Computed values

Crystal, Symmetry, System, Method, Remark, Result
Pd3Al, "Pm-3m, no. 221", -, rSCAN, -, electronic DOS in a window of about ±0.2 eV centered on the Fermi energy 0.751 states/eV per atom; average Fermi velocity 3.668 10⁵ m/s
Ru4Co2PdNi, "Amm2, no. 38", on the lattice of Fe4Co2PdNi, r²SCAN, doubtful: it relaxed to a cell whose proportions differ from the given one's by over 8%, computed band gap Eg 0.00 eV
Zn3SnHg2S6, P1, -, LDA, -, computed minimum direct energy gap 1.323 eV
ZrVNbSb, "I4/mmm, no. 139", -, SevenNet-l3i5 (machine-learned potential), -, atomic volume 19.2 Å^3/atom
GdRu2GeSi, "I4mm, no. 107", -, PBEsol, -, electronic DOS in a window of about ±0.2 eV centered on the Fermi energy 0.562 states/eV per atom; spin polarisation near the Fermi level -8.73 %; maximum local spin moment 6.807 Bohr magnetons
CeCu2Si2, I4/mmm, at 4 GPa, r²SCAN, -, lowest ω_opt(Γ) (< 0 if imaginary) 94.60 cm⁻¹
In3N2Sb, "P31m, no. 157", +2% uniaxial strain along [0001], r²SCAN, -, atomic volume 21.1 Å^3/atom
Co3CuNi4, Cm, -, HSE06, -, electronic DOS in a window of about ±0.2 eV centered on the Fermi energy 0.243 states/eV per atom; spin polarisation near the Fermi level -16.89 %; maximum local spin moment 2.188 Bohr magnetons